First-principles data

Crystal  System  Method  Remark  Result
hydroxylated (101) face of α-cristobalite SiO2 with 4.9 OH nm⁻² present as single silanols  band of the O-H stretch of OH bonded to Si (one mode per cell) at the reacting site before the step O-SiH3* + H2O → O-SiH2(OH)* + H2 (earlier: SiH3(NiPr2) binds at O-H and loses NiPr2 as HNiPr2), cell area 1.6 nm²  r²SCAN+rVV10  -  average length of the bonds undergoing the stretching vibration 0.963 Å; longitudinal Cartesian force constant between the bonded atoms 48.5 eV/Å²
otherwise H-saturated Si(110) surface  band of the Si-H stretch of SiH bonded to Si (one mode per cell) at the reacting site after the step Si2H5* → SiH* + SiH4(g) (at two bonded surface atoms (Si-Si2H5 and Si-H)), cell area 1.3 nm²  rev-vdW-DF2  the product may have lower forms  average length of the bonds undergoing the stretching vibration 1.525 Å